DFT results

crystal; space group; case; theory; remark; result
Si (elemental silicon); -; Zn(Si)–Zn(Si) center, charge +1, spin 1/2, about C2h symmetry, nucleus: Si with 3 Si at 2.34 to 2.36 Å and 1 Zn at 2.37 Å, with the most spin, mean of 2 alike; DFT-HSE06; "probably depends on the cell's size; sensitive to the k-mesh"; "atomic spin population (Voronoi partitioning) 0.103 electrons; s contribution to the site's PAW-sphere spin magnetisation 0.004 electrons; p-projected spin magnetization within the atom's PAW sphere 0.046 electrons; integrated d spin density inside the atomic PAW sphere 0.001 electrons"
3C-carborundum; -; Vac(Si)–Vac(C) center, 3C polytype, charge +1, spin 3/2, about C3v symmetry, nucleus: C with 4 Si at 1.88 to 1.89 Å, 2.92 Å from the atom with the most spin, mean of 6 alike; r2SCAN on HSE06 geometries; "a state with opposed spins is lower; not HSE06's ground state"; atomic spin population (Voronoi partitioning) 0.044 electrons
beta-trisilicon tetranitride; -; Hᵢ–Al(Si) center, charge -1, spin 1/2, about Cs symmetry, nucleus: Si with 4 N at 1.73 to 1.74 Å, 2.71 Å from the atom with the most spin; DFT-HSE06; this charge is never the stable one; "atomic spin population (Voronoi partitioning) -0.001 electrons; p-projected spin magnetization within the atom's PAW sphere -0.001 electrons"
HfO2; Pca21; vacancy of Hf, charge -1, spin 1/2, about C1 symmetry, nucleus: Hf with 7 O at 2.02 to 2.40 Å, 2.4 Å from the atom with the most spin; r2SCAN on HSE06 geometries; "the state is in doubt; the electron may be partly the host's own"; atomic spin population (Voronoi partitioning) 0.000 electrons